Simulation summary

Calculations on a surface In atom (bonded to 3 P, and to O of the adsorbate; 0.5 Å below the adsorbate-free surface's top heavy atom) beside intact adsorbed H2O2 on clean InP(110) slab (surface coverage 0.68 nm⁻²) with PBEsol ΔSCF on r2SCAN+rVV10 geometries (remark: its lab check passed, but had no case like this; its calibration, in a metal, may not carry over; at best metastable, as a reacted form is lower) yield an EB(In 3d5/2) (adsorbate-free surface E_vac = 0, calibrated to one experimental line) of 449.25 eV.
With HSE06 ΔSCF on r2SCAN+rVV10 geometries, we obtain for an In atom (in C4H12InN2; bonded to 2 N, and to 2 O of the surface) of the adsorbed product of the step O-H* + In(NMe2)3 → O-In(NMe2)2* + HNMe2 on hydroxylated w-ZnO(0001) with a bridging OH coverage of 5.6 nm⁻² (surface coverage 0.92 nm⁻²) (remark: its lab check passed, but had no case like this; the slab has an unscreened polarization field; the slab's own field lowers the top's lines by roughly 0.2 eV against the substrate's; its calibration, in a metal, may not carry over; the product may have lower forms) an EB(In 3d5/2) (adsorbate-free surface E_vac = 0, calibrated to one experimental line) of 446.96 eV.